First-principles data

ωB97M-V//ωB97X-D3(BJ) predicts that Pt(PF3)3 + CH3CH2I → Pt(C2H5)I(PF3)3 (gas phase, oxidative addition) has an Eckart κ(T) for the highest transition state at T = 100 °C of 1.1, an Eckart κ(T) for the highest transition state at T = 200 °C of 1.1, an Eckart κ(T) for the highest transition state at T = 300 °C of 1 and an Eckart κ(T) for the highest transition state at T = 400 °C of 1.

ωB97M-V//ωB97X-D3(BJ) predicts that the gas-phase protolysis SnCl4 + CH3CH2OH → Sn(CH3CH2O)Cl3 + HCl has an Eckart κ(T) for the highest transition state at T = 100 °C of 1, an Eckart κ(T) for the highest transition state at T = 200 °C of 1, an Eckart κ(T) for the highest transition state at T = 300 °C of 1 and an Eckart κ(T) for the highest transition state at T = 400 °C of 1.

ωB97M-V//ωB97X-D3(BJ) predicts that the gas-phase silylation Rh(hfac)(CO)2 + SiH2Cl2 → Rh(SiHCl2)(CO)2 + Hhfac (Hhfac: hexafluoroacetylacetone (enol), hfac: hexafluoroacetylacetonate) has an Eckart κ(T) for the highest transition state at T = 100 °C of 1, an Eckart κ(T) for the highest transition state at T = 200 °C of 1, an Eckart κ(T) for the highest transition state at T = 300 °C of 1 and an Eckart κ(T) for the highest transition state at T = 400 °C of 1.

ωB97M-V//ωB97X-D3(BJ) gives the gas-phase protolysis MoOCl3F + HF → MoOCl2F2 + HCl an Eckart κ(T) for the highest transition state at T = 100 °C of 1.2, an Eckart κ(T) for the highest transition state at T = 200 °C of 1.1, an Eckart κ(T) for the highest transition state at T = 300 °C of 1.1 and an Eckart κ(T) for the highest transition state at T = 400 °C of 1.1.

ωB97M-V//ωB97X-D3(BJ) gives the SiH(CH2)(CH3)2 + HCl abstraction channel of the gas-phase Cl + SiH(CH3)3 reaction an Eckart κ(T) for the highest transition state at T = 100 °C of 1, an Eckart κ(T) for the highest transition state at T = 200 °C of 1, an Eckart κ(T) for the highest transition state at T = 300 °C of 1 and an Eckart κ(T) for the highest transition state at T = 400 °C of 1.

ωB97M-V//ωB97X-D3(BJ) predicts that the gas-phase conversion of NiCl2 to NiBrCl via protonolysis by HBr with release of HCl has an Eckart κ(T) for the highest transition state at T = 100 °C of 1, an Eckart κ(T) for the highest transition state at T = 200 °C of 1, an Eckart κ(T) for the highest transition state at T = 300 °C of 1 and an Eckart κ(T) for the highest transition state at T = 400 °C of 1.

ωB97M-V//ωB97X-D3(BJ) gives the gas-phase protolysis MoH2Cp2 + HBr → MoHCp2Br + H2 an Eckart κ(T) for the highest transition state at T = 100 °C of 1.3, an Eckart κ(T) for the highest transition state at T = 200 °C of 1.2, an Eckart κ(T) for the highest transition state at T = 300 °C of 1.1 and an Eckart κ(T) for the highest transition state at T = 400 °C of 1.1.

ωB97M-V//ωB97X-D3(BJ) predicts that the gas-phase silylation YCl3 + Si2Cl6 → Y(SiCl3)Cl2 + SiCl4 has an Eckart κ(T) for the highest transition state at T = 100 °C of 1, an Eckart κ(T) for the highest transition state at T = 200 °C of 1, an Eckart κ(T) for the highest transition state at T = 300 °C of 1 and an Eckart κ(T) for the highest transition state at T = 400 °C of 1.

ωB97M-V//ωB97X-D3(BJ) gives the gas-phase reaction Hf(CH3)2Cp2 + cyclo[OSiH2OSiH2OSiH2OSiH2] → Hf(OSiH2OSiH2OSiH2OSiH2(cyclo[CHCHCHCHCH]))(CH3)2Cp (second reactant: a molecular model of a siloxane ring of four Si; surface modeled: silica) (remark: another of the model's groups binds in the highest saddle, which may lie too low) an Eckart κ(T) for the highest transition state at T = 100 °C of 1, an Eckart κ(T) for the highest transition state at T = 200 °C of 1, an Eckart κ(T) for the highest transition state at T = 300 °C of 1 and an Eckart κ(T) for the highest transition state at T = 400 °C of 1.

ωB97M-V//ωB97X-D3(BJ) gives the gas-phase ligand exchange Rh(Me-amd)(CO)2 + SiH3N(CH3)2 → Rh(N(CH3)2)(CO)2 + SiH3N(C(CH3)(NCH3))(CH3) (Me-amd: N,N'-dimethylacetamidinate) an Eckart κ(T) for the highest transition state at T = 100 °C of 1, an Eckart κ(T) for the highest transition state at T = 200 °C of 1, an Eckart κ(T) for the highest transition state at T = 300 °C of 1 and an Eckart κ(T) for the highest transition state at T = 400 °C of 1.

ωB97M-V//ωB97X-D3(BJ) predicts that the metathesis reaction WO2Cl2 + AlH(CH3)2 → WH(O)2Cl + Al(CH3)2Cl in the gas phase has an Eckart κ(T) for the highest transition state at T = 100 °C of 1, an Eckart κ(T) for the highest transition state at T = 200 °C of 1, an Eckart κ(T) for the highest transition state at T = 300 °C of 1 and an Eckart κ(T) for the highest transition state at T = 400 °C of 1.

ωB97M-V//ωB97X-D3(BJ) gives the gas-phase reaction Hf(MeCp)2(CH3)2 + cyclo[OSiH2OSiH2] → Hf(OSiH2OSiH2(cyclo[C(CH3)CHCHCHCH]))(MeCp)(CH3)2 (second reactant: a molecular model of a siloxane ring of two Si; surface modeled: silica) an Eckart κ(T) for the highest transition state at T = 100 °C of 1, an Eckart κ(T) for the highest transition state at T = 200 °C of 1, an Eckart κ(T) for the highest transition state at T = 300 °C of 1 and an Eckart κ(T) for the highest transition state at T = 400 °C of 1.